Computed values

Cu(100) with a c(2×2) Cl overlayer at half-monolayer coverage in fourfold hollows, reaction MoO2Cl2 → MoO2Cl2 (which only trades Cl with the surface, and is left with no bond to it), lateral cell area: 1.01 nm² by rev-vdW-DF2//r²SCAN+rVV10 (remark: not checked against measurements; a product has no bond to the surface, and might desorb) → energy change of reaction from isolated reactants to adsorbed products -0.34 eV
(0001)-oriented wurtzite ZnO with a hydroxyl-terminated surface carrying 5.6 bridged OH groups/nm², reaction O-H* + HfCl4 → O-HfCl3* + HCl at a full inhibitor layer of butanethiol (bound by BuSH + OH* → C4H9S* + H2O; 5.5 per nm²), less one molecule per cell,, 1.44 nm² slab cell, gas phase at 10 Pa by transition-state theory on ωB97M-V//r²SCAN+rVV10 (remark: not checked against measurements; from a constrained structure, not a true saddle; the polar slab has an unscreened field; the top may be a constrained point on the way into the layer; with estimated vibrations) → log10 of the first-order rate constant for reaction of the adsorbed species, in s⁻¹, at 250 °C 5.7, lg of the reactive collision probability at the surface at 250 °C -2.5